## ScRhF6 (space group R-3)
r2SCAN results
enthalpy of formation: -3.01 eV per atom

## Ca4Ni2Ga3 (space group C2/m)
r2SCAN results
Re εr at 633 nm wavelength: -5.6
ε2 at 633 nm: 12

## LiTlThCl6 (space group P-31c)
r2SCAN+rVV10 results
electron density-of-states effective mass: 26 m₀
conduction band effective density of states Nc at room temperature: 3.3e+21 cm⁻³
spacing of the two lowest CBs: 0.00 eV
hole effective mass: 0.96 m₀
hole density-of-states effective mass: 0.93 m₀
NV (300 K): 2.2e+19 cm⁻³

## Mo3MnB4 (space group Pmm2)
r2SCAN results
Re εr at 633 nm wavelength: -1.2
ε2 at 633 nm: 24

## Cs3LaY2S6 (space group C2/m)
r2SCAN+rVV10 results
number of 5p electrons per cesium atom in filled states: 6.0
barycentre of the filled part of the Cs 5p band referenced to the valence band edge Ev: -7.82 eV
number of 5d electrons per lanthanum atom in filled states: 1.7
number of 4f electrons per lanthanum atom in filled states: 0.2
barycentre of the filled part of the La 4f band referenced to the valence band edge Ev: -0.70 eV
number of 4d electrons per yttrium atom in filled states: 1.7

## Sr2Pt4ZnGe3 (space group P-4m2)
r2SCAN results
calculated bandgap: 0.00 eV

## ScPoBr (space group Pmmn)
r2SCAN+rVV10 results
dNN(Sc–Br): 2.67 Å
dNN(Sc–Po): 2.99 Å

## NiCu5Au4 (space group P4/mmm)
r2SCAN results
N(EF): 0.31 per eV per atom

## AgNi2AuO4 (space group P-6m2)
r2SCAN+U results
worst-axis ρ0λ: 28.7 ×10⁻¹⁶ Ω m²
transport spin polarization Pt: 80 %

## KMgAlF6 (space group Imma)
r2SCAN results
electron density-of-states effective mass: 0.58 m₀
conduction band effective density of states Nc at room temperature: 1.1e+19 cm⁻³
spacing of the two lowest CBs: 2.90 eV
hole effective mass: 6.9 m₀
hole density-of-states effective mass: 12 m₀
NV (300 K): 1.1e+21 cm⁻³

## Tm2Co3Si5 (space group C2/c)
r2SCAN results
average volume per atom: 14.2 A^3/atom

## VCoRu2 (space group P4/mmm)
r2SCAN results
mean V Bader volume: 9.0 Å^3
mean Co Bader volume: 11.2 Å^3
mean Ru Bader volume: 15.2 Å^3

## Pd4Se (space group P-421c)
r2SCAN results
mean Pd Bader volume: 16.2 Å^3
mean Se Bader volume: 14.4 Å^3

## NaAc2WO6 (space group R-3)
r2SCAN+SOC results
total spin magnetisation (μ₀M_spin): 0.08 T

## La2Pt4AgSi3 (space group P-4m2)
r2SCAN results
dNN(Pt–Si): 2.36 Å
dNN(Pt–Ag): 2.62 Å
dNN(La–Pt): 3.22 Å

## CsNdMgTe3 (space group Cmcm)
r2SCAN+rVV10 results
electron effective mass: 0.56 m₀